Calculations on hexagonal TaNiB (P-62m) with DFT (r2SCAN) yield a strain at the best match to GaN(0001) that keeps its symmetry of 6.1 %, a smallest cell that fits GaN(0001) within 2% of 246 Å², a strain at the best simple match to GaN(0001) that keeps its symmetry of 6.1 % and a strain at the best simple match to GaN(0001) of 6.1 %.